## BaSrAu4 in Immm, (100) surface, 9.5 Å film
BEEF-vdW results
remark: doubtful: it includes the strain energy of another functional's geometry
specific surface energy: 0.63 J m⁻²

## Al2SiTe(110) surface in I-42d, no. 122, 14.7 Å film
r2SCAN results
specific surface energy: 0.74 J m⁻²

## WSi2C3(100) surface in Imm2, no. 44, 4.6 Å film
optB88-vdW results
remark: doubtful: it includes the strain energy of another functional's geometry
specific surface energy: 2.09 J m⁻²

## fcc Rh(001) surface, 5.7 Å film
MEAM (force field) results
specific surface energy: 2.91 J m⁻²

## BiInO3(11-20) surface in R3c, no. 161, 8.8 Å film
r2SCAN results
specific surface energy: 1.07 J m⁻²

## Sc4TiAs5(100) surface in I4/m, no. 87, 8.4 Å film
r2SCAN results
specific surface energy: 1.05 J m⁻²

## FePd8 in I4/mmm, (100) surface, 8.2 Å film
SevenNet-l3i5 (machine-learned potential) results
specific surface energy: 1.38 J m⁻²

## Sc2Cu2Sn(100) surface in Cmmm, no. 65, 8.3 Å film
r²SCAN+SOC results
specific surface energy: 1.66 J m⁻²

## BaRuRhP2 in I-4m2, (100) surface, 4.0 Å film
PBEsol results
specific surface energy: 1.46 J m⁻²

## RuRhCoAl in P3m1, (11-20) surface, 8.2 Å film
PBEsol results
specific surface energy: 2.53 J m⁻²

## LaScPt2Ge2(11-20) surface in P-3m1, no. 164, 8.7 Å film
r2SCAN results
specific surface energy: 1.52 J m⁻²

## Ti4NbGe3(101) surface in I4/mcm, no. 140, 11.3 Å film
PET-OMAD-S (machine-learned potential) results
specific surface energy: 1.86 J m⁻²

## W7Ag(010) surface in Cmmm, no. 65, 6.6 Å film
r2SCAN results
specific surface energy: 3.13 J m⁻²

## CaGa2Al in Pnma, (001) surface, 11.2 Å film
BEEF-vdW results
remark: doubtful: it includes the strain energy of another functional's geometry
specific surface energy: 0.86 J m⁻²

## KNa2P in Pmmn, (010) surface, 9.6 Å film
PBEsol results
specific surface energy: 0.33 J m⁻²

## VMo4(0001) surface in R-3m, no. 166, 17.9 Å film
r2SCAN results
specific surface energy: 3.33 J m⁻²

## Sn2Se3(001) surface in Pnma, no. 62, 21.4 Å film
PET-OMAD-S (machine-learned potential) results
specific surface energy: 0.11 J m⁻²

## YPd3Au4 in I4/mmm, (100) surface, 8.1 Å film
HSE12 results
remark: doubtful: it includes the strain energy of another functional's geometry
specific surface energy: 1.12 J m⁻²

## RbBrF6 in R-3m, (11-20) surface, 11.7 Å film
SevenNet-l3i5 (machine-learned potential) results
specific surface energy: 0.04 J m⁻²

## CsO(110) surface in Cmce, no. 64, 8.0 Å film
PET-OMAD-S (machine-learned potential) results
specific surface energy: 0.22 J m⁻²

## ZrTa2Ir2Ga2(10-11) surface in R-3m, no. 166, 7.4 Å film
r2SCAN results
specific surface energy: 2.30 J m⁻²

## LaCu2GaSn(100) surface in P4/nmm, no. 129, 6.6 Å film
HISS results
remark: doubtful: it includes the strain energy of another functional's geometry
specific surface energy: 1.31 J m⁻²

## Hf3Ti2TaN6(010) surface in C2/m, no. 12, 4.7 Å film
HISS results
remark: doubtful: it includes the strain energy of another functional's geometry
specific surface energy: 2.94 J m⁻²

## In3Al2P3Sb2 in Cm, (010) surface, 4.2 Å film
vdW-DF2 results
remark: doubtful: it includes the strain energy of another functional's geometry
specific surface energy: 0.40 J m⁻²